HfS$_{2}$Te (P2$_{1}$/m), 2D form, 1 layer by PBE+D3(BJ) (remark: doubtful: differences from other cells or methods may come from unequal k-meshes, smearings or other settings) → lattice constant a 3.668 Å, lattice constant b 5.102 Å